Computed values

Q: What does ωB97X-D3(BJ) give for gaseous NbF3Cl2⁻ (doublet, anion of: dichlorotrifluoroniobium)?
A: The zero-point vibrational energy (ZPVE) is 0.222 eV, the harmonic wavenumber of the lowest-frequency vibration is 70 cm⁻¹ and the highest harmonic vibrational frequency is 671 cm⁻¹.